Formula; System; Theory; Remark; s-orbital spin population in the atom's PAW sphere [electrons]
InGaZnO₄ in a low-density amorphous state at 5.24 g/cm³; "H atom (neighbours Ga at 1.59 Å (which has 4 O); nearest O at 2.83 and 2.85 Å) at an O vacancy holding one H (charge 0; as H on metal; the missing O was bonded to 2 Ga and 1 Zn; nearest metals Ga at 1.8 Å, Ga at 2.0 Å, Zn at 2.3 Å, In at 3.4 Å and In at 3.9 Å)"; r²SCAN; "a learned potential made the glass; it may ionize in a larger cell; this form is never the stable one in HSE06"; 0.017